Within r2SCAN, MgMnC2O6 (R-3, #148) (-0.5% (10-10) biaxial strain) (remark: without LO-TO splitting) is found to have a highest Γ-point phonon frequency of 1446 cm⁻¹.

Within PBEsol, Be2Zn2TeSe3 (Pm, #6) (+2% (100) biaxial strain) (remark: without LO-TO splitting) is found to have a highest Γ-point phonon frequency of 488 cm⁻¹.

Within PET-OMat-S (machine-learned potential), ZrRuSe (F-43m) (on the lattice of ZrRuTe) (remark: without LO-TO splitting) is found to have a highest Γ-point phonon frequency of 174 cm⁻¹.

RbFeO6Cl (P312) was studied in PBE0 (remark: without LO-TO splitting), where its highest Γ-point phonon frequency equals 851 cm⁻¹.

Within PBEsol, TiRh2In (Fm-3m, #225) (using the MgRh2In cell parameters) (remark: without LO-TO splitting) is found to have a highest Γ-point phonon frequency of 202 cm⁻¹.

Within r2SCAN, HfZr4Cu (P4/mmm, #123) (remark: without LO-TO splitting) is found to have a highest Γ-point phonon frequency of 187 cm⁻¹.

Within SevenNet-0 (machine-learned potential), MoPdNi2Ge2 (P4mm) (remark: without LO-TO splitting) is found to have a highest Γ-point phonon frequency of 250 cm⁻¹.

Ag2Cu2TiS4 (I-42m) was studied in HISS (remark: without LO-TO splitting), where its highest Γ-point phonon frequency equals 439 cm⁻¹.

AlB2-type ScZn2 (-2% (0001) biaxial strain) was studied in PBEsol (remark: without LO-TO splitting), where its highest Γ-point phonon frequency equals 249 cm⁻¹.

Within SevenNet-0 (machine-learned potential), MgGa2S4 (Cmcm) (remark: without LO-TO splitting) is found to have a highest Γ-point phonon frequency of 337 cm⁻¹.

Within PBEsol, CaIr2SiGe (I4mm, #107) (+2% (100) biaxial strain) (remark: without LO-TO splitting) is found to have a highest Γ-point phonon frequency of 389 cm⁻¹.

CdZnSnSe4 (I-4, #82) was studied in PBEsol (remark: without LO-TO splitting), where its highest Γ-point phonon frequency equals 238 cm⁻¹.